First-principles data

| compound | symmetry | case | theory | remark | result |
|---|---|---|---|---|---|
| bond cleavage in SiHCl₃* yielding SiHCl₂* and Cl* on the Ni/Si-terminated (111) facet of NiSi decorated with Si adatoms at 2.6 nm⁻² | - | slab area 1.16 × 10⁻¹⁴ cm² per cell | harmonic transition-state theory on r2SCAN+rVV10//rev-vdW-DF2 | the same calculation in rev-vdW-DF2 missed its lab check on clean surfaces' barriers | log10(kf/s⁻¹) at 200 °C -1.0; log10(kf/s⁻¹) at 300 °C 1.3; log10(kf/s⁻¹) at 400 °C 3.0; lg(k_rev/s⁻¹) at 300 °C, site-normalised, unit coverages -5.9; log10 of the reactive sticking probability at 300 °C -11.4 |
| bare TiN(100) | - | reaction [C2H3O2]* + MoO2Br2 → Br* + [C2H3O2]MoO2Br* at a full inhibitor layer of acetic acid (bound by AcOH → C2H3O2* + ½ H2; 5.6 per nm²), 1.78 nm² cell, gas at 10 Pa | transition-state theory on optB88-vdW//r2SCAN+rVV10 | not checked against measurements; from a constrained structure, not a true saddle; the adsorbed precursor is ionized, so this holds only at about one per cell; the constraint may raise the top; with estimated vibrations | Arrhenius activation energy at 400 °C, relative to the adsorbed state 1.37 eV; decadic logarithm of the rate coefficient in s⁻¹ for reaction out of the adsorbed state at 400 °C 0.9; log10 of the forward turnover frequency in s⁻¹ at 400 °C, neglecting the reverse reaction -6.8 |
| H2S adsorbed on Si(100)-(2×1), with one F on each dimer atom | - | coverage 0.85 per nm², intact | RPA+rSE@PBEsol//r2SCAN+rVV10 | not checked against measurements | E_slab+ads − E_slab − E_ads,free -0.31 eV |
| N(CH3)3 adsorbed on Rh(111) | - | - | RPBE//rev-vdW-DF2 | the same calculation in rev-vdW-DF2 missed its lab check | chemisorption or physisorption energy (negative if bound) -0.10 eV; formation energy E_f with respect to gaseous CH₄, NH₃ and H₂ 3.06 eV |
| MoSi₂(110)/w-AlN(0001)/MoSi₂(110) heterostructure under short-circuit boundary conditions | - | 8 cation planes thick, tetragonal MoSi2 strained to fit the film, abrupt single-domain model, polarized from bottom to top, with one N moved from the film's outermost layer into the electrode at the bottom interface, one per 75 Å², neutral cell, planes counted from the interface that the polarization points away from | r2SCAN+rVV10 | not checked against measurements; an electrode reconstructed | mean net Bader charge on the cations of cation layer 7 2.40 e; mean net Bader charge on the cations of cation layer 8 2.25 e |
| monoclinic IGZO | P2/m, #10 | interstitial Ga, ordered-cation model, ground-state structure for each q | r²SCAN | the same atoms are lower as another defect; not checked against measurements | minimum eigenvalue of the elastic dipole tensor P(q = +3), electron chemical potential at the VBM (positive for a defect that expands the host) 9.4 eV; second-largest principal value of the elastic dipole tensor Pij at q = +3 with the Fermi level at the valence band edge (positive sign for expansion) 16.4 eV; maximum principal elastic dipole, charge +3, EF − E_VBM = 0 (positive for expansion) 40.8 eV |
| CH₃NC(CH₃)O on Ir(111) | - | - | rev-vdW-DF2 | this method missed its lab check | formation energy referenced to gas-phase CH₄, NH₃, H₂O and H₂ 1.95 eV |
| gaseous MoCl4(NEt2) | - | name: tetrachloro(diethylamido)molybdenum | B2GP-PLYP-D3(BJ)//ωB97X-D3(BJ) | not checked against measurements | vertical ionization energy 7.83 eV; EA_v 2.57 eV; adiabatic electron affinity Eea 3.35 eV |
| gas-phase reaction Rh(EtCp)(chd) + H2 → RhH(chd) + EtCpH | - | chd: 1,3-cyclohexadiene | transition-state theory on PBE0-D3(BJ) | not checked against measurements; the saddle lies below the separated products; oxidative addition wasn't searched | decadic logarithm of the rate per molecule (s⁻¹) at T = 200 °C with 100 Pa of the co-reactant -15.0; decadic logarithm of the rate per molecule (s⁻¹) at T = 300 °C with 100 Pa of the co-reactant -11.6; decadic logarithm of the rate per molecule (s⁻¹) at T = 400 °C with 100 Pa of the co-reactant -9.2 |
| clean (110) facet of Mo | - | bis(diethylamino)silane adsorbed on a full inhibitor layer of (dimethylamino)trimethylsilane (bound by SiMe3(NMe2) → SiC5H14N* + ½ H2; 2.0 per nm²), less one molecule per cell,, 1.54 nm² of surface per supercell | r2SCAN+rVV10 | - | closest approach of the molecule's H to any surface Mo atom 1.82 angstrom; closest approach of the molecule's Si to any surface Mo atom 2.53 angstrom; vertical position of the precursor's Si atom relative to the topmost non-hydrogen atom of the unperturbed layer, positive above -2.8 angstrom; Q_Bader(adsorbate) -0.75 e |
| gas-phase dissociation PMe2(NEt2)⁺ → PMe(NEt2) + CH3⁺ | - | - | ωB97M-V//ωB97X-D3(BJ) | not checked against measurements | D(0 K) 5.67 eV |
| reaction CoCp(CO)2* + O* → CoCp(CO)* + CO2* on Co(0001) | - | - | rev-vdW-DF2 | this method puts whole depositions too far uphill | ΔE_rxn (species adsorbed separately) 0.91 eV |